Formula & System & Functional & Remark & Result \\
\hline
BH2F* → BHF* + H* on Ru(0001) & - & optB88-vdW//rev-vdW-DF2 & the same calculation in rev-vdW-DF2 missed its lab check; a bond is so stretched that an adsorbate may be little more than its pieces; a reactant or product has no intact minimum & activation energy from the adsorbed reactant 0.09 eV \\
the reaction HCHO* → HCO* + H* on Al/Ir-terminated IrAl(110) & - & optB88-vdW//rev-vdW-DF2 & the same calculation in rev-vdW-DF2 missed its lab check & activation energy from the adsorbed reactant 0.55 eV; apparent activation energy relative to the gas-phase reactant -0.79 eV \\
CH3CH(CH2)OH* → CH3C(CH2)OH* + H* on Cu(111) & - & optB88-vdW//rev-vdW-DF2 & the same calculation in rev-vdW-DF2 missed its lab check & activation energy from the adsorbed reactant 0.91 eV \\
the reaction Ta(NH3)Br3* → Ta(HBr)(NH2)Br2* on N-terminated ε-TaN(10-11) & - & RPBE//rev-vdW-DF2 & only an estimate, as no saddle converged & activation energy from the adsorbed reactant 1.84 eV \\
reaction Mo(CH3C(CH2)(CH3)N)((CH3)3CN)(N(CH3)2)2* → Mo((CH3)3CN)(N(CH3)2)2* + CH3C(CH2)(CH3)N* on Mo(321) & - & optB88-vdW//rev-vdW-DF2 & the same calculation in rev-vdW-DF2 missed its lab check & activation energy from the adsorbed reactant 0.92 eV \\
fragmentation of adsorbed SiBr3N(CH3)2 into N(CH3)2 and SiBr3 adspecies on Si-terminated TaSi2(10-12) & - & optB88-vdW//rev-vdW-DF2 & the same calculation in rev-vdW-DF2 missed its lab check & activation energy from the adsorbed reactant 1.06 eV; apparent activation energy relative to the gas-phase reactant 0.14 eV \\
decomposition of adsorbed CH3CH to adsorbed CH3C and adsorbed H on the silicon-terminated (10-11) face of hexagonal MoSi2 & - & rev-vdW-DF2 & this method missed its lab check & activation energy from the adsorbed reactant 0.82 eV \\
the reaction Rh(C2H4)2(Cp)* → Rh(cyclo[CCHCHCHCH])(C2H4)2* + H* on Rh(111) precovered with 1.9 (Cp) per nm² & 1.57 nm² cell & rev-vdW-DF2 & this method missed its lab check on clean surfaces' barriers & activation energy from the adsorbed reactant 0.41 eV; change in apparent activation energy relative to the clean surface, both measured from the gas phase 0.25 eV \\
breakdown of CH3NCH already adsorbed on Si/Ti-terminated Ti5Si3(0001) into CH3* and HCN* & - & rev-vdW-DF2 & this method missed its lab check; the program warned about an electronic state & activation energy from the adsorbed reactant 1.11 eV \\
SiH3Cl* → SiH2Cl* + H* on the Si-terminated tetragonal WSi2(112) surface & - & optB88-vdW//rev-vdW-DF2 & the same calculation in rev-vdW-DF2 missed its lab check; the saddle is mainly another motion than the bond's breaking & activation energy from the adsorbed reactant 0.38 eV; apparent activation energy relative to the gas-phase reactant -0.01 eV \\
CHCHCHC* → CHCHC* + CH* on the Si-terminated ZrSi2(021) surface (c < a < b) & - & r²SCAN+rVV10//rev-vdW-DF2 & the same calculation in rev-vdW-DF2 missed its lab check & activation energy from the adsorbed reactant 1.30 eV \\
CH2CH(O)CH2NC* dissociation to CH2CHCH2NC* + O* on Ni-terminated δ-Ni2Si(100) (cell axes ordered b < a < c) & - & r²SCAN+rVV10//rev-vdW-DF2 & the same calculation in rev-vdW-DF2 missed its lab check & activation energy from the adsorbed reactant 0.53 eV \\
breakdown of SiH2CH2CHCH2 already adsorbed on Co/Si-terminated CoSi2(110) into CH2CHCH2* and SiH2* & - & optB88-vdW//rev-vdW-DF2 & the same calculation in rev-vdW-DF2 missed its lab check; the barrier may be too low, as DFT didn't follow the whole path; a much lower path may exist & activation energy from the adsorbed reactant 1.17 eV \\
elementary step CH3CH2CH2* + * → CH3CH2CH* + H* on NiSi2(111) with Si termination & - & RPBE//rev-vdW-DF2 & - & activation energy from the adsorbed reactant 2.00 eV \\
dissociation of adsorbed C2H6 into C2H5* and H* on Si-terminated C54 TiSi2(111) & - & rev-vdW-DF2 & this method missed its lab check & activation energy from the adsorbed reactant 1.39 eV; apparent activation energy relative to the gas-phase reactant 1.17 eV \\
the reaction Si(CH3)(N(C(CH3)(NCH3))(CH3))* → Me-amd* + SiCH3* on Ni(111) & Me-amd: N,N'-dimethylacetamidinate & r²SCAN+rVV10//rev-vdW-DF2 & the same calculation in rev-vdW-DF2 missed its lab check & activation energy from the adsorbed reactant 0.28 eV \\